Simulation summary

Task: estimate the LC-ωPBE-D3(BJ)/SMD//B3LYP-D4 result for the aqueous cleavage of the Sn-O bond of Sn(OH)3-OSi(OH)3 (a cluster model of a silicate of Sn) by F⁻ (3 further explicit waters, etchant at 1 mol/L, a path on which the metal first binds the new group) (remark: this method missed its lab check; includes the metal's uptake of water; the metal may hold too few waters; forms with a further bridge, which can be much lower, were left out).
Answer: Gibbs energy of the product complex relative to the separated reactants (25 °C) -39.3 kJ/mol

Q: What does ωB97M-V/C-PCM//B3LYP-D4 give for aqueous-phase HF2⁻ attack cleaving the Sn–N linkage of the Sn(OH)3-NHSn(OH)3 cluster representing an oxidized tin nitride surface (3 extra explicit H2O, [etchant] = 1 M, incoming ligand coordinates to the metal first) (remark: this method missed its lab check; includes the metal's uptake of water; the metal may hold too few waters; forms with a further bridge, which can be much lower, were left out)?
A: The Gibbs energy of the product complex relative to the separated reactants (25 °C) is -135.2 kJ/mol.

Task: estimate the ωB97M-V/C-PCM//B3LYP-D4 result for Sc–O bond cleavage in Sc(OH)2(H2O)-OSc(OH)2(H2O) (a cluster model of Sc2O3) by HF in aqueous solution (3 extra explicit H2O, [etchant] = 1 M, incoming ligand coordinates to the metal first) (remark: this method missed its lab check; includes the metal's uptake of water; the metal may hold too few waters; forms with a further bridge, which can be much lower, were left out).
Answer: Gibbs energy of the product complex relative to the separated reactants (25 °C) -121.0 kJ/mol

Q: What does r2SCAN-D4/SMD//B3LYP-D4 give for HF2⁻-induced Si–Si cleavage of SiH2(OH)-SiH3 in water (cluster model for Si) (1 M etchant, 3 more waters treated explicitly, associative channel) (remark: this method missed its lab check)?
A: The Gibbs energy of the product complex relative to the separated reactants (25 °C) is -100.3 kJ/mol.

Task: estimate the ωB97M-V/C-PCM//B3LYP-D4 result for the aqueous cleavage of the Si-O bond of Si(OH)2-O in the ring Si(OH)2O(Si(OH)2O)2 (a cluster model of strained SiO2) by acid hydrolysis with H3O⁺ (1 M etchant, 3 more waters treated explicitly, associative channel) (remark: this method missed its lab check; probably too high, as the hydronium must stay beside the bond).
Answer: Gibbs energy of the product complex relative to the separated reactants (25 °C) 41.1 kJ/mol

Q: What does r2SCAN-D4/SMD//B3LYP-D4 give for the aqueous cleavage of the Si-O bond of Si(OSiH3)(OH)F-OSiH3 (a cluster model of SiO2) by HF (3 further explicit waters, etchant at 1 mol/L, associative path) (remark: this method missed its lab check)?
A: The Gibbs energy of the product complex relative to the separated reactants (25 °C) is 17.7 kJ/mol.

Q: What does ωB97M-V/C-PCM//B3LYP-D4 give for the aqueous cleavage of the B-O bond of B(OH)2-OSi(OH)3 (a cluster model of borosilicate glass) by NH2OH (by its O) (1 M etchant, 3 more waters treated explicitly, associative channel) (remark: this method missed its lab check)?
A: The Gibbs energy of the product complex relative to the separated reactants (25 °C) is 15.2 kJ/mol.

Task: estimate the ωB97M-V/C-PCM//B3LYP-D4 result for the wet-etch step in which HF2⁻(aq) cleaves the Zn-O bond of Zn(OH)(H2O)2-OSn(OH)3 (a cluster standing in for IGZO, ITO or another oxide of In, Ga, Zn or Sn) (3 extra explicit H2O, [etchant] = 1 M, incoming ligand coordinates to the metal first) (remark: this method missed its lab check; includes the metal's uptake of water; the metal may hold too few waters; forms with a further bridge, which can be much lower, were left out).
Answer: Gibbs energy of the product complex relative to the separated reactants (25 °C) -110.6 kJ/mol

Task: estimate the DLPNO-CCSD(T)/CBS//B3LYP-D4 plus ωB97M-V/SMD solvation result for the aqueous cleavage of the Si-Si bond of SiH(OH)-SiH2 in the ring SiH(OH)(SiH2)3 (a cluster model of amorphous silicon) by HF2⁻ (1 M etchant, 3 more waters treated explicitly, associative channel) (remark: this method missed its lab check).
Answer: Gibbs energy of the product complex relative to the separated reactants (25 °C) -144.1 kJ/mol

Task: estimate the PBE0-D3(BJ)/SMD//B3LYP-D4 result for aqueous-phase Si-N cleavage by HF + H3PO4 in Si(NHSiH3)3-NH2 (SiN cluster model) (with 3 extra water molecules treated explicitly, 1 mol L⁻¹ preassembled etchant, via an associative pathway) (remark: this method missed its lab check).
Answer: Gibbs energy of the product complex relative to the separated reactants (25 °C) -82.4 kJ/mol

Task: estimate the r2SCAN-D4/SMD//B3LYP-D4 result for Si–Si bond cleavage by aqueous OH⁻ at the (100)-like Si(OH)F-Si edge site of the H-terminated Si10 cage cluster (1 M etchant, 3 more waters treated explicitly, associative channel) (remark: this method missed its lab check).
Answer: Gibbs energy of the product complex relative to the separated reactants (25 °C) -110.9 kJ/mol

Q: What does LC-ωPBE-D3(BJ)/SMD//B3LYP-D4 give for the aqueous cleavage of the Si-H bond of Si(SiH3)(NH2)(OH)-H (a cluster model of silicon with nitrogen) by HF2⁻ (3 further explicit waters, etchant at 1 mol/L, associative path) (remark: this method missed its lab check)?
A: The Gibbs energy of the product complex relative to the separated reactants (25 °C) is -95.9 kJ/mol.